First-principles data

crystal & space group & method & result \\
\hline
AgCo(SO$_4$)$_2$ & P-1, triclinic & HSE & sizes of the largest moments within atomic spheres (Co) 3.16 μB \\
MgMnGe2O6 & P21/c & HSE & sizes of the largest moments within atomic spheres (Mn) 4.19 μB \\
KSrCu$_2$Cl$_6$ & P-1, triclinic & HSE & sizes of the largest moments within atomic spheres (Cu) 0.37 μB \\
Rb$_2$Rh(IO$_3$)$_6$ & R-3, rhombohedral & HSE & sizes of the largest moments within atomic spheres (Rh) 0.59 μB \\